DFT results

CdZn₂O₃(100) (I-4m2), 8.3 Å slab / WC / calculated energy gap: 0.82 eV
Ta₃Ni₂(110) (I4/mmm), 4.5 Å slab / PBEsol+DMFT / largest lasting magnetic moment of any d shell in the paramagnetic regime: 0.055 μ_B / max. instantaneous d moment: 1.034 μ_B / quasiparticle mass renormalisation: 1.079
W2B3 (Imm2), neutral W vacancy (10-fold site), 25-atom cell, B-rich / LDA (remark: doubtful: it includes the strain energy of another functional's geometry) / ΔE_f: 1.81 eV
In3GaAlSb5 (Imm2) / PBEsol / calculated highest occupied to lowest unoccupied eigenvalue gap: 0.000 eV